Computed values

We ran DFT (PBE) on neutral antisite S on the Se sublattice (SSe) (next to 2 Hg and 2 Mg) in Mg3HgS2Se2 (space group Pmm2) (32-atom cell, μ_i = μ_i(pure element)) and found that its defect formation enthalpy ΔH_f is -0.13 eV. We ran MACE-MPA-0+D3(BJ) (machine-learned potential) on a neutral Zr vacancy in ZrO2 (space group P42/nmc) (24-atom cell, O-rich) and found that its defect formation enthalpy ΔH_f is 5.17 eV. When neutral antisite Ga on the Al sublattice (GaAl) in InGaAl2Sb4 (space group I-42m) (32-atom cell, μ_i = μ_i(pure element)) is calculated with DFT (PBEsol), the defect formation enthalpy ΔH_f is 0.02 eV. When a neutral Si vacancy defect (VSi) in hexagonal tungsten disilicide (space group P6222) (27-atom cell, W-rich growth conditions) is calculated with DFT (PBE), the defect formation enthalpy ΔH_f is 0.53 eV. When a neutral H interstitial (H_i) in Ge5SiN8 (space group Pm) (28-atom cell, μ_i = μ_i(pure element)) is calculated with DFT-LDA (remark: doubtful: it includes the strain energy of another functional's geometry), the defect formation enthalpy ΔH_f is 1.59 eV. We ran DFT (PBEsol) on a neutral Al vacancy defect (VAl) (next to 8 Al and 4 Cu) in CuAl4 (space group Immm) (35-atom cell, Al-rich growth conditions) and found that its defect formation enthalpy ΔH_f is 0.48 eV. We ran rVV10 on a neutral Sb vacancy (site 1 of 2) in GeBi2Sb2Te7 (space group P3m1) (36-atom cell, from the pure elements) and found that its defect formation enthalpy ΔH_f is 2.02 eV. We ran rev-vdW-DF2 on a neutral Se vacancy defect (VSe) (next to 3 Mo) in WMoSe4 (space group P-6m2) (24-atom cell, μ_i = μ_i(pure element)) and found that its defect formation enthalpy ΔH_f is 3.04 eV. When a neutral Y vacancy defect (VY) in yttrium tantalate (space group P21) (24-atom cell, μ_i = μ_i(pure element)) is calculated with r2SCAN meta-GGA (remark: doubtful: it includes the strain energy of another functional's geometry), the defect formation enthalpy ΔH_f is 13.25 eV. When a neutral Ga vacancy defect (VGa) (site 6 of 6) in Ga6N5As (space group P3m1) (36-atom cell, μ_i = μ_i(pure element)) is calculated with vdW-DF-C09 (remark: doubtful: it includes the strain energy of another functional's geometry), the defect formation enthalpy ΔH_f is -2.23 eV. We ran r2SCAN meta-GGA on a neutral Ge vacancy defect (VGe) (site 4 of 5) in SnSi4Ge5 (space group R3m) (30-atom cell, μ_i = μ_i(pure element)) (remark: doubtful: it includes the strain energy of another functional's geometry) and found that its defect formation enthalpy ΔH_f is 2.98 eV. When a neutral O interstitial (O_i) in InAl3N4 (space group P3m1) (32-atom cell, μ_i = μ_i(pure element)) is calculated with DFT (PBE), the defect formation enthalpy ΔH_f is 0.93 eV.